{"formula": "InNbO4", "sg": "P2/c", "case": "-1% biaxial strain in the (001) plane", "xc": "MGGAC", "remark": "doubtful", "directional harmonic mean hole mass ⟨1/m_h*⟩⁻¹ [m0]": 1.996}
{"formula": "SnPt3S8", "sg": "P-3m1", "xc": "r2SCAN+D3(BJ)", "directional harmonic mean hole mass ⟨1/m_h*⟩⁻¹ [m0]": 1.872}
{"formula": "orthorhombic ZnSnN2", "sg": "Pna21, orthorhombic", "xc": "WC", "remark": "doubtful: the gap is so narrow that the bands may be inverted", "directional harmonic mean hole mass ⟨1/m_h*⟩⁻¹ [m0]": 0.131}
{"formula": "BaCa3Te4", "sg": "Cmmm", "xc": "PBEsol", "directional harmonic mean hole mass ⟨1/m_h*⟩⁻¹ [m0]": 0.324, "G_VRH [GPa]": 22.38, "Hill Young's modulus E_H [GPa]": 56.14, "Poisson's ratio (Voigt–Reuss–Hill average)": 0.254, "polycrystalline longitudinal sound velocity [km s⁻¹]": 3.800}